formula, space group, case, theory, remark, result
monoclinic hafnium dioxide, -, "W–Sc complex (W_{Hf}–Sc_{Hf}), charge -1, spin 1, about C1 symmetry, nucleus: W with 7 O at 1.99 to 2.21 Å, part of the defect and with the most spin", DFT-HSE06, -, Voronoi atomic spin population ρ 1.512 electrons; s-orbital spin population in the atom's PAW sphere 0.071 electrons; integrated p spin density inside the atomic PAW sphere 0.006 electrons; d contribution to the site's PAW-sphere spin magnetisation 1.435 electrons; f-projected spin magnetization within the atom's PAW sphere 0.001 electrons
4H-carborundum, -, "Au interstitial, 4H polytype, charge +2, spin 1/2, about Cs symmetry, nucleus: Si with 4 C at 1.84 to 1.90 Å, 1 Au at 2.31 Å and 5 Si at 2.40 to 2.49 Å, part of the defect, 3.72 Å from the atom with the most spin", r2SCAN on HSE06 geometries, -, Voronoi atomic spin population ρ 0.021 electrons
hafnium zirconate, #7, "W–Si complex (W_{Hf}–Si_{Hf}), polar orthorhombic phase, Hf and Zr in alternate (001) planes, charge 0, spin 1, about C1 symmetry, nucleus: W with 7 O at 1.97 to 2.37 Å, part of the defect and with the most spin", DFT-HSE06, -, Voronoi atomic spin population ρ 1.498 electrons; s-orbital spin population in the atom's PAW sphere 0.073 electrons; integrated p spin density inside the atomic PAW sphere 0.005 electrons; d contribution to the site's PAW-sphere spin magnetisation 1.442 electrons; f-projected spin magnetization within the atom's PAW sphere 0.001 electrons
diamond cubic Si, Fd-3m, "interstitial Ti, charge 0, spin 1, about C3v symmetry, nucleus: Si with 4 Si at 2.35 to 2.36 Å, 4.52 Å from the atom with the most spin, mean of 3 alike", PBEsol on HSE06 geometries, the ground state is unsure, Voronoi atomic spin population ρ 0.008 electrons